DFT results

| Compound | Case | Theory | Remark | Result |
|---|---|---|---|---|
| unsupported (110) nanosheet comprising 8 cationic layers of m-HfO2 (P21/c) | 3 substitutional (NH)_O per 38 Å² of each surface | r²SCAN+rVV10 | not checked against measurements; sensitive to the arrangement of H | magnitude of the difference between its faces' vacuum levels 0.01 eV; change in ionisation energy from the bare film (from the bulk band edge, mean of both faces) -0.80 eV |
| free-standing α-Al2O3 in the corundum structure (R-3c, (10-10) slab, thickness = 12 cation layers) | indexed with a = 4.8 Å, b = 4.8 Å, c = 13.0 Å, coverage of 3 H2O per 62 Å² on each surface | r²SCAN+rVV10 | not checked against measurements; sensitive to the arrangement of H | magnitude of the difference between its faces' vacuum levels 0.00 eV |